First-principles data

Calculations on N-doped Cu Σ5 (210)[001] symmetric tilt grain boundary (fcc) (most energetically favourable site, 1 impurity atom per 0.86 nm²) with r2SCAN yield a distance from the N solute to the nearest Cu atom of 1.94 Å, a net Bader charge of the N solute of -1.24 e and a Voronoi volume VV of solute N of 7.9 Å3.